Simulation summary

At the PBEsol on HSE06 geometries level, a pair made of a substitutional F impurity at the O site and a substitutional La impurity at the Hf site in polar orthorhombic hafnium(IV) oxide (space group Pca21, #29) (charge -1, spin 1/2, on the O site with 3 Hf at a mean 2.10 Å, about C1 symmetry, nucleus: La with 7 O at 2.20 to 2.77 Å and 1 F at 2.47 Å, part of the defect, 3.82 Å from the atom with the most spin) (remark: this charge is never the stable one; the electron may be partly the host's own) shows a net spin on the atom (in its Voronoi cell) of 0.006 electrons.
At the PBEsol on HSE06 geometries level, a substitutional S impurity at the O site in baddeleyite (zirconium(IV) oxide) (charge -1, spin 1/2, on the O site with 3 Zr at a mean 2.09 Å, about C1 symmetry, nucleus: Zr with 7 O at 2.03 to 2.32 Å, 4.0 Å from the atom with the most spin) shows a net spin on the atom (in its Voronoi cell) of 0.035 electrons.
According to DD-PBE0 on HSE06 geometries, Tc on C's site in C (space group Fd-3m) (charge 0, spin 1/2, about D2d symmetry, nucleus: Tc with 12 C at 1.83 to 2.59 Å, part of the defect and with the most spin) has a net spin on the atom (in its Voronoi cell) of 0.769 electrons.
At the DD-PBE0 on HSE06 geometries level, a pair made of a substitutional Zn impurity at the Ga site and a vacant As site in zinc-blende gallium monoarsenide (space group F-43m, #216) (charge +1, spin 1/2, about Cs symmetry, nucleus: Ga with 3 As at 2.40 to 2.41 Å, 4.24 Å from the atom with the most spin, mean of 2 alike) (remark: this charge is never the stable one) shows a net spin on the atom (in its Voronoi cell) of 0.100 electrons.
At the r2SCAN on HSE06 geometries level, Cd on Ge's site in diamond-cubic Ge (space group Fd-3m) (at the measured lattice, charge 0, spin 1, about C3v symmetry, nucleus: Cd with 4 Ge at 2.51 to 2.57 Å, part of the defect, 2.57 Å from the atom with the most spin) (remark: probably depends on the cell's size; sensitive to the k-mesh) shows a net spin on the atom (in its Voronoi cell) of 0.141 electrons.
At the HSE06 hybrid DFT level, a pair made of a substitutional Be impurity at the Si site and H at an interstitial site in 4H-carborundum (4H polytype, charge 0, spin 1/2, on the quasi-cubic site of Si, about C1 symmetry, nucleus: Si with 4 C at 1.86 to 1.90 Å, 1.86 Å from the atom with the most spin) shows a net spin on the atom (in its Voronoi cell) of -0.001 electrons, a net s spin on the atom (in its PAW sphere) of -0.002 electrons, a net p spin on the atom (in its PAW sphere) of -0.005 electrons and a net d spin on the atom (in its PAW sphere) of 0.006 electrons.
According to HSE06 hybrid DFT, B on Si's site next to Y on Hf's site in HfSiO4 (space group I41/amd) (charge -1, spin 1/2, about Cs symmetry, nucleus: Hf with 8 O at 2.10 to 2.26 Å, 4.19 Å from the atom with the most spin) has a net spin on the atom (in its Voronoi cell) of 0.009 electrons, a net s spin on the atom (in its PAW sphere) of 0.001 electrons, a net p spin on the atom (in its PAW sphere) of 0.002 electrons and a net d spin on the atom (in its PAW sphere) of 0.006 electrons.
According to HSE06 hybrid DFT, a pair made of a Si-on-N antisite and a substitutional Ti impurity at the Si site in β-trisilicon tetranitride (space group P63/m, #176) (charge 0, spin 1/2, on the N site with 3 Si at a mean 1.73 Å, about Cs symmetry, nucleus: Si with 3 N at 1.85 to 1.99 Å, part of the defect, 2.64 Å from the atom with the most spin) has a net spin on the atom (in its Voronoi cell) of 0.011 electrons and a net p spin on the atom (in its PAW sphere) of 0.006 electrons.
According to HSE06 hybrid DFT, a pair made of substitutional Zn and Cr at an interstitial site in diamond cubic elemental silicon (charge +1, spin 3/2, about C3v symmetry, nucleus: Si with 3 Si at 2.36 Å, 1 Zn at 2.55 Å and 1 Cr at 2.61 Å, 2.61 Å from the atom with the most spin, mean of 3 alike) (remark: may be spin-contaminated) has a net spin on the atom (in its Voronoi cell) of -0.111 electrons, a net s spin on the atom (in its PAW sphere) of -0.011 electrons, a net p spin on the atom (in its PAW sphere) of -0.056 electrons and a net d spin on the atom (in its PAW sphere) of 0.002 electrons.
At the HSE06 hybrid DFT level, a pair made of a substitutional O impurity at the N site and a substitutional Sc impurity at the Al site in 2H-aluminium nitride (charge 0, spin 1/2, about C1 symmetry, nucleus: Sc with 3 N at 2.02 to 2.13 Å and 1 O at 2.14 Å, part of the defect and with the most spin) shows a net spin on the atom (in its Voronoi cell) of 0.376 electrons, a net s spin on the atom (in its PAW sphere) of 0.014 electrons, a net p spin on the atom (in its PAW sphere) of 0.035 electrons and a net d spin on the atom (in its PAW sphere) of 0.257 electrons.
At the HSE06 hybrid DFT level, W on Hf's site next to a vacancy of O in HfZrO4 (space group Pc) (polar orthorhombic phase, Hf and Zr in alternate (001) planes, charge 0, spin 1, on the O site with 2 Hf and 2 Zr at a mean 2.19 Å, about C1 symmetry, nucleus: Zr with 7 O at 2.04 to 2.29 Å, 3.46 Å from the atom with the most spin) shows a net spin on the atom (in its Voronoi cell) of 0.005 electrons, a net s spin on the atom (in its PAW sphere) of 0.002 electrons and a net d spin on the atom (in its PAW sphere) of 0.003 electrons.
At the PBEsol on HSE06 geometries level, N on O's site next to interstitial H in cubic Y2O3 (space group Ia-3) (charge -1, spin 1/2, about C1 symmetry, nucleus: Y with 6 O at 2.27 to 2.35 Å, 3.76 Å from the atom with the most spin) (remark: this charge is never the stable one) shows a net spin on the atom (in its Voronoi cell) of 0.131 electrons.